r²SCAN predicts that an O atom (bonded to 2 In and 1 Zn; 2.77 Å from the defect) at an O vacancy holding two H (charge 0; as two H on metals; the missing O was bonded to 2 In and 1 Ga; nearest metals Ga at 1.7 Å, In at 2.0 Å, In at 2.4 Å, Ga at 3.3 Å and Zn at 3.8 Å) in amorphous InGaZnO<sub>4</sub> with a low mass density of 4.75 g cm⁻³ (remark: not checked against measurements; a learned potential made the glass; with the core hole its sign may differ) has an initial-state oxygen 1s core-electron binding energy minus its mean value in the film without defects of -0.15 eV and an initial-state ΔBE(O 1s) vs. the same atom without the defect of -0.04 eV.

r²SCAN gives an O atom (bonded to 1 In and 2 Ga; 2.55 Å from the defect) at interstitial H (charge -1; as H on metal; nearest metals In at 1.9 Å, In at 2.0 Å, Ga at 2.6 Å, In at 2.9 Å and Ga at 3.4 Å) in amorphous In-Ga mixed oxide with a molar In-to-Ga ratio of 1:1 (remark: not checked against measurements; a learned potential made the glass; usually not the lowest form at this charge; includes a lasting rearrangement of the glass; without the cell's charged background, about 0.2 eV higher per unit of positive charge; with the core hole its sign may differ) an initial-state oxygen 1s core-electron binding energy minus its mean value in the film without defects of 0.47 eV and an initial-state ΔBE(O 1s) vs. the same atom without the defect of -0.04 eV.

r²SCAN gives an O atom (bonded to 2 In and 1 Ga; to 2 In, 1 Ga and 1 Zn without the defect; 2.47 Å from the defect) at an O vacancy holding one H (charge -1; as H on metal; the missing O was bonded to 3 In and 1 Ga; nearest metals Ga at 2.0 Å, In at 2.3 Å, In at 2.3 Å, In at 2.8 Å and Zn at 3.5 Å) in a-In–Ga–Zn–O with cation ratio In:Ga:Zn = 3:2:1 (remark: not checked against measurements; a learned potential made the glass; it may ionize in a larger cell; metals trap two of the electrons, and in HSE06 such forms are almost never as stable as charge +1; includes a lasting rearrangement of the glass; without the cell's charged background, about 0.2 eV higher per unit of positive charge; with the core hole its sign may differ) an initial-state oxygen 1s core-electron binding energy minus its mean value in the film without defects of -0.58 eV and an initial-state ΔBE(O 1s) vs. the same atom without the defect of -0.20 eV.

r²SCAN gives an O atom (bonded to 1 In, 1 Ga and 1 Zn; 3.54 Å from the defect) at an O vacancy holding one H (charge +1; as H on metal; the missing O was bonded to 1 In, 1 Ga and 1 Zn; nearest metals Ga at 2.0 Å, Zn at 2.0 Å, In at 2.2 Å, In at 3.2 Å and In at 3.3 Å) in a-In–Ga–Zn–O with cation ratio In:Ga:Zn = 4:2:3 (remark: not checked against measurements; a learned potential made the glass; includes a lasting rearrangement of the glass; without the cell's charged background, about 0.2 eV higher per unit of positive charge; with the core hole its sign may differ) an initial-state oxygen 1s core-electron binding energy minus its mean value in the film without defects of -0.21 eV and an initial-state ΔBE(O 1s) vs. the same atom without the defect of -0.08 eV.

r²SCAN gives an O atom (bonded to 1 Ga and 2 Zn; 3.40 Å from the defect) at an O vacancy (charge +2; the missing O was bonded to 2 In and 2 Zn; nearest metals Zn at 2.1 Å, In at 2.1 Å, In at 2.5 Å, Zn at 2.7 Å and Zn at 3.3 Å) in a-In–Ga–Zn–O with cation ratio In:Ga:Zn = 1:1:2 (remark: not checked against measurements; a learned potential made the glass; without the cell's charged background, about 0.2 eV higher per unit of positive charge; with the core hole its sign may differ) an initial-state oxygen 1s core-electron binding energy minus its mean value in the film without defects of -0.16 eV and an initial-state ΔBE(O 1s) vs. the same atom without the defect of 0.12 eV.

r²SCAN predicts that an O atom (bonded to 1 In, 1 Ga and 1 Zn; 2.65 Å from the defect) at an O vacancy (charge +2; the missing O was bonded to 1 In, 1 Ga and 2 Zn; nearest metals Zn at 2.1 Å, Zn at 2.2 Å, In at 2.4 Å, Ga at 2.5 Å and In at 3.0 Å) in amorphous In-Ga-Zn oxide (In:Ga:Zn = 2:1:3) (remark: not checked against measurements; a learned potential made the glass; without the cell's charged background, about 0.2 eV higher per unit of positive charge; with the core hole its sign may differ) has an initial-state oxygen 1s core-electron binding energy minus its mean value in the film without defects of -0.05 eV and an initial-state ΔBE(O 1s) vs. the same atom without the defect of 0.63 eV.

r²SCAN gives an O atom (bonded to 1 Ga and 2 Zn; 3.97 Å from the defect) at an O vacancy (charge 0; the missing O was bonded to 4 Zn; nearest metals Zn at 1.5 Å, Zn at 1.8 Å, Zn at 1.9 Å, Zn at 2.8 Å and Zn at 3.3 Å) in amorphous In-Ga-Zn oxide (In:Ga:Zn = 1:1:4) (remark: not checked against measurements; a learned potential made the glass; with the core hole its sign may differ) an initial-state oxygen 1s core-electron binding energy minus its mean value in the film without defects of -0.62 eV and an initial-state ΔBE(O 1s) vs. the same atom without the defect of -0.09 eV.

r²SCAN gives an O atom (bonded to 1 In and 3 Zn; 3.43 Å from the defect) at an O vacancy (charge 0; the missing O was bonded to 1 In, 1 Ga and 2 Zn; nearest metals Ga at 1.7 Å, In at 1.8 Å, Zn at 1.9 Å, Zn at 2.8 Å and Zn at 2.9 Å) in amorphous In-Ga-Zn oxide (In:Ga:Zn = 5:1:6) (remark: not checked against measurements; a learned potential made the glass; with the core hole its sign may differ) an initial-state oxygen 1s core-electron binding energy minus its mean value in the film without defects of -0.34 eV and an initial-state ΔBE(O 1s) vs. the same atom without the defect of -0.18 eV.

r²SCAN predicts that an O atom (bonded to 1 In and 2 Ga; to 1 In and 3 Ga without the defect; 2.14 Å from the defect) at an O vacancy holding two H (charge +2; as one H on metal and a hydroxyl; the missing O was bonded to 2 In and 1 Ga; nearest metals In at 2.1 Å, In at 2.4 Å, Ga at 2.4 Å, Ga at 3.2 Å and Zn at 3.5 Å) in a-In–Ga–Zn–O with cation ratio In:Ga:Zn = 3:1:2 (remark: not checked against measurements; a learned potential made the glass; without the cell's charged background, about 0.2 eV higher per unit of positive charge; with the core hole its sign may differ) has an initial-state oxygen 1s core-electron binding energy minus its mean value in the film without defects of -0.06 eV and an initial-state ΔBE(O 1s) vs. the same atom without the defect of 0.27 eV.

r²SCAN predicts that an O atom (bonded to 2 Ga and 2 Zn; 2.82 Å from the defect) at an O vacancy holding one H (charge -1; as H on metal; the missing O was bonded to 1 Ga and 2 Zn; nearest metals Zn at 1.6 Å, Ga at 1.6 Å, Zn at 2.2 Å, Zn at 2.6 Å and In at 3.3 Å) in a-In–Ga–Zn–O with cation ratio In:Ga:Zn = 2:1:1 (remark: not checked against measurements; a learned potential made the glass; the structure isn't a minimum in HSE06; it may ionize in a larger cell; metals trap two of the electrons, and in HSE06 such forms are almost never as stable as charge +1; without the cell's charged background, about 0.2 eV higher per unit of positive charge; with the core hole its sign may differ) has an initial-state oxygen 1s core-electron binding energy minus its mean value in the film without defects of 0.92 eV and an initial-state ΔBE(O 1s) vs. the same atom without the defect of -0.04 eV.

r²SCAN predicts that an O atom (bonded to 1 Ga and 3 Zn; 3.79 Å from the defect) at an O vacancy holding one H (charge -1; as H on metal; the missing O was bonded to 2 Ga and 2 Zn; nearest metals Ga at 1.4 Å, Ga at 1.7 Å, Ga at 2.1 Å, Ga at 3.0 Å and Ga at 3.6 Å) in amorphous Ga-Zn oxide (Ga:Zn = 5:1) (remark: not checked against measurements; a learned potential made the glass; metals trap two of the electrons, and in HSE06 such forms are almost never as stable as charge +1; without the cell's charged background, about 0.2 eV higher per unit of positive charge; with the core hole its sign may differ) has an initial-state oxygen 1s core-electron binding energy minus its mean value in the film without defects of -0.74 eV and an initial-state ΔBE(O 1s) vs. the same atom without the defect of -0.28 eV.

r²SCAN gives an O atom (bonded to 2 Ga and 1 Zn; 2.67 Å from the defect) at an O vacancy holding one H (charge -1; as H on metal; the missing O was bonded to 1 In and 2 Ga; nearest metals Ga at 1.8 Å, Ga at 1.8 Å, In at 2.1 Å, Ga at 3.6 Å and Ga at 3.6 Å) in a-In–Ga–Zn–O with cation ratio In:Ga:Zn = 2:3:1 (remark: not checked against measurements; a learned potential made the glass; it may ionize in a larger cell; metals trap two of the electrons, and in HSE06 such forms are almost never as stable as charge +1; without the cell's charged background, about 0.2 eV higher per unit of positive charge; with the core hole its sign may differ) an initial-state oxygen 1s core-electron binding energy minus its mean value in the film without defects of -0.13 eV and an initial-state ΔBE(O 1s) vs. the same atom without the defect of -0.21 eV.